First-principles data

| compound | space group | method | remark | formation energy [eV/atom] |
|---|---|---|---|---|
| TiRu6Al5 | Cmmm | PET-OMat-S (machine-learned potential) | - | -0.7 |
| Cu2InAlS2Se2 | P1 | r2SCAN | - | -0.7 |
| SO2Cl2 | Fdd2 | HSE06+D3(BJ) | - | -0.9 |
| Hg₃S₂Se | P6₃mc | HSE06 | doubtful: it includes the strain energy of another functional's geometry | -0.2 |
| Mg₂CrN₃ | C2/c | PBEsol | - | -0.7 |
| In4NP2As | Pmm2 | LDA | - | -0.2 |
| TaRuCoPt | Pmmm | HSE06 | doubtful: it includes the strain energy of another functional's geometry | -0.4 |
| Cr2SnC | R3m | r²SCAN+rVV10 | - | 0.1 |
| TiNi₂Pd | P4/mmm | HSE06 | doubtful: it includes the strain energy of another functional's geometry | -0.5 |
| Co₂InGe | Fm3̄m | BEEF-vdW | - | 0.1 |
| Cs₂LuScSe₄ | R3̄m | SevenNet-0 (machine-learned potential) | - | -1.6 |
| Ca₄P₂ClI | R3̄m | PET-MAD-S 1.6 (machine-learned potential) | - | -1.8 |
| Au₂GaAsSe₄ | I4̄ | r2SCAN | - | -0.1 |
| Zr₃Ru₃Si₂Ge | P6̄2c | BEEF-vdW | doubtful: it includes the strain energy of another functional's geometry | -0.9 |
| GeCO4 | I-4 | optB88-vdW | doubtful: it includes the strain energy of another functional's geometry | -1.3 |
| C₂H₄P₄ | Cc | MS-B86bl | doubtful: it includes the strain energy of another functional's geometry | 0.1 |